Simulation summary

With r2SCAN meta-GGA, we obtain for rhombohedral Ni₃InC in R3̄m, no. 166 an a-axis length of 5.428 angstrom and a lattice constant c of 6.645 angstrom. Calculations on a neutral missing germanium atom (v_Ge) in hexagonal Hf₄AuGeN₂ in P6̄m2, no. 187 (32 atoms per supercell) with r2SCAN meta-GGA yield an average nearest-neighbor outward relaxation at the defect site of -0.035 angstrom and a largest displacement magnitude among host-lattice atoms of 0.060 angstrom. With r2SCAN meta-GGA, we obtain for aluminum incorporated on the indium sublattice (Al_In) (site 1 of 4) in triclinic In₄GaP₂Sb₃ in P1, no. 1 (1 out of 16) an a-axis length of 4.365 angstrom, a lattice parameter b of 6.164 angstrom, a lattice constant c of 11.59 angstrom, a ⟨dNN⟩ (dopant site, 4-fold coordination) of 2.501 angstrom and a volume change per atom of -1.148 %. With r2SCAN+D3(BJ)-ATM, we obtain for the (0 0 1) surface plane of orthorhombic ZrAuGa in Pnma, no. 62 (11.8 Å thin film) a surface formation energy of 2.2 J/m². With r2SCAN meta-GGA, we obtain for the (1 0 0) surface plane of tetragonal PtPd₃ in I4/mmm, no. 139 (7.8 Å thin film) a work function φ of 5.2 eV. Calculations on a neutral Se vacancy (site 1 of 3) in Ga2Se3 in C2/m (30-atom cell, Ga-rich) with HSE06+D3(BJ) (remark: doubtful: it includes the strain energy of another functional's geometry) yield an energy of formation of 1.7 eV. Calculations on a sheet of ZrSnPtS6 in Cm (2 layers) with r2SCAN meta-GGA yield a conduction band minimum below the vacuum level of 5.2 eV. Calculations on a neutral missing iodine atom (v_I) in orthorhombic KHgC₂N₂I in Cmcm, no. 63 (relative to the pure elements, supercell of 28 atoms) with vdW-DF3-opt1 (remark: doubtful: it includes the strain energy of another functional's geometry) yield an energy of formation of 3.1 eV.